Computed values

Cu2HfSTe2 [C2/m]
functional: r²SCAN
atomic volume: 23.2 Å^3/atom

K3Au2Br [P4/mmm]
functional: PBEsol
remark: doubtful: the gap is so narrow that the bands may be inverted
CBM effective mass: 0.29 mₑ